compound  symmetry  case  functional  remark  result
LiCa7Ge3H3  Pnma  Co_Li defect  r²SCAN with HSE06 band edges  further charges may be stable  zero-phonon transition energy for electron capture by the q = +1 defect 0.98 eV; relaxation energy E_rel (electron capture, initial charge +1) 0.41 eV; avg. phonon energy (e⁻ capture at q = +1) 80 meV; Huang–Rhys factor S (lower bound, electron capture, q = +1) 5.1; classical barrier for nonradiative electron capture in the +1 charge state 0.20 eV; photoluminescence peak energy for radiative recombination of a conduction-band electron with the defect in charge state +1 0.57 eV
CaBiVO5  Pbca  (0 0 1) slab, O-terminated, with O beneath  DFT-r2SCAN  -  O surface-atom displacement along the outward normal, referenced to the slab center -0.73 angstrom
CoFeTe4  P2/m  -  r²SCAN+rVV10  -  atomic volume 23.4 Å^3/atom
kesterite Ag2ZnGeS4  I-4  Sb on Ge's site, in the growth that favours it most  r²SCAN with HSE06 band edges  -  E_form at the VBM (q = +1) -0.24 eV; E_form at the VBM (q = 0) 1.00 eV; E_form at the VBM (q = -1) 2.56 eV
GeAsSe  C2/m  I on Se's site  r²SCAN+rVV10 with HSE06 band edges  further charges may be stable  emission linewidth at 300 K for hole capture by the 0 charge state 0.21 eV
HgCd2S3  Cc  S_Cd defect, site 4a at 0.0 0.25 0.5  r²SCAN+rVV10 with HSE06 band edges  further charges may be stable  number of unpaired electrons per defect of charge +2 0.00; number of unpaired electrons per defect of charge +1 1; number of unpaired electrons per defect of charge 0 0.00
zinc blende BAs  -  Mo_i migration, +1 charge state, unpaired electrons: 1  DFT-r2SCAN  If the spin changes on the way, to 3 unpaired electrons, the barrier in r2SCAN could be as low as 3.10 eV; If the spin changes on the way, to 3 unpaired electrons, the barrier in HSE06 could be as low as 3.05 eV  migration barrier for 3D percolation 3.33 eV
SrMg2Bi2  P-3m1  (10-11) slab, Mg-terminated, with Bi beneath, from the bulk band edges  DFT-HSE06  -  E_vac − E_VBM 3.86 eV
Y3Co2  Pnnm  (010) surface, ending in Y over Co, Y, Y and Co  DFT-r2SCAN  -  Y surface-atom displacement along the outward normal, referenced to the slab center -0.20 angstrom
ZnMo2O7  P21  Vac_O defect, site 2a at 0.25 0.79 0.41  DFT-HSE06  From another starting structure this defect rearranged the whole cell, so a lower form exists, its energies are upper limits, and its levels may be wrong  (2+/+) double donor level above the valence band 2.80 eV; (2+/+) double donor level below the conduction band 2.05 eV; (+/0) donor level above the valence band 3.59 eV; (+/0) donor level below the conduction band 1.27 eV
monoclinic HfO2  P21/c  Sc on Hf's site next to Sr on Hf's site  PBE0  -  metastable (2−/3−) triple acceptor level above the valence band 2.05 eV
Co5Pt7  Cm  (3 1 1) slab, Co5Pt7-terminated, with Co5Pt7 beneath  DFT-r2SCAN  -  E_vac − E_F 5.21 eV
Ti0.1Zr0.9S3  P21/m  random alloy  r²SCAN+rVV10  -  mean Ti–S NN distance 2.54 angstrom; mean Zr–S NN distance 2.64 angstrom
Y2O2Te  I4/mmm  O vacancy  r²SCAN with HSE06 band edges  further charges may be stable  number of unpaired electrons per defect of charge +2 0.00; number of unpaired electrons per defect of charge +1 1; number of unpaired electrons per defect of charge 0 0.00
zinc-blende GaAs  F-43m  As on Ga's site next to Sn on Ga's site  DFT-HSE06  -  (3+/2+) triple donor level above the valence band 0.23 eV; (3+/2+) triple donor level below the conduction band 1.12 eV; (2+/+) double donor level above the valence band 0.59 eV; (2+/+) double donor level below the conduction band 0.76 eV; (+/0) donor level above the valence band 1.33 eV; (+/0) donor level below the conduction band 0.02 eV
Mg6Ge2Si  Immm  (0 0 1) slab, terminated by half a layer of Mg2Si, with Mg2Ge beneath, from the bulk band edges  DFT-r2SCAN  -  E_vac − E_VBM 3.78 eV